DFT results

etch reaction of GeH2(GeH3)-GeH3 with N(CH3)4⁺/OH⁻ (germanium cluster model, Ge-Ge bond breaking, aqueous), microsolvated by 3 additional H2O, c(preassociated etchant) = 1 mol/L, direct path without an adduct by ωB97M-V/C-PCM//B3LYP-D4 (remark: this method missed its lab check; no saddle was found, so a constrained structure stands in for it) => Gibbs energy of the first transition state relative to the separated reactants (Ge-O forms, Ge-Ge breaks and H transfer, 25 °C) 79.0 kJ/mol
Si (Fd-3m, No. 227), ordered alloy formed by replacing 1 out of every 16 Si atoms with Mg, Si15Mg (F-43m), uncharged cell, stretched in the [111] direction with all other strains free to relax by r2SCAN meta-GGA => strain energy (at 15% tensile strain) 148.4 meV/atom, strain energy (at 17.5% tensile strain) 195.6 meV/atom, strain energy (at 20% tensile strain) 243.0 meV/atom